With binary-encounter-Bethe (BEB) theory on G0W0 levels//ωB97X-D3(BJ), we obtain for gaseous IrO2(OH)2 (name: dihydroxodioxoiridium) (remark: not checked against measurements) a total electron-impact ionization cross section at 70 eV of 11.9 Å², a total electron-impact ionization cross section at 100 eV of 12.2 Å², a total electron-impact ionization cross section at 200 eV of 10.5 Å², a total electron-impact ionization cross section at 500 eV of 6.60 Å² and a total electron-impact ionization cross section at 1000 eV of 4.11 Å².
With binary-encounter-Bethe (BEB) theory on G0W0 levels//ωB97X-D3(BJ), we obtain for gaseous PCl2(NHtBu) (name: (tert-butylamino)dichlorophosphine) (remark: not checked against measurements) a total electron-impact ionization cross section at 70 eV of 24.1 Å², a total electron-impact ionization cross section at 100 eV of 23.2 Å², a total electron-impact ionization cross section at 200 eV of 18.1 Å², a total electron-impact ionization cross section at 500 eV of 10.4 Å² and a total electron-impact ionization cross section at 1000 eV of 6.27 Å².
With binary-encounter-Bethe (BEB) theory on G0W0 levels//ωB97X-D3(BJ), we obtain for gaseous Ru(C2H4)(CO)2 (name: dicarbonyl(ethylene)ruthenium) (remark: not checked against measurements) a total electron-impact ionization cross section at 70 eV of 18.6 Å², a total electron-impact ionization cross section at 100 eV of 18.3 Å², a total electron-impact ionization cross section at 200 eV of 15.0 Å², a total electron-impact ionization cross section at 500 eV of 9.01 Å² and a total electron-impact ionization cross section at 1000 eV of 5.52 Å².
Calculations on gaseous Ni(OH)(dmamp) (name: (1-dimethylamino-2-methyl-2-propoxo)(hydroxo)nickel) with binary-encounter-Bethe (BEB) theory on G0W0 levels//ωB97X-D3(BJ) (remark: not checked against measurements) yield a total electron-impact ionization cross section at 70 eV of 25.9 Å², a total electron-impact ionization cross section at 100 eV of 26.1 Å², a total electron-impact ionization cross section at 200 eV of 22.0 Å², a total electron-impact ionization cross section at 500 eV of 13.7 Å² and a total electron-impact ionization cross section at 1000 eV of 8.55 Å².